Computed values

| compound | space group | system | method | surface energy [J/m^2] |
|---|---|---|---|---|
| InLaSe₂ | No. 38 | (100)-oriented surface | r²SCAN+rVV10 | 0.78 |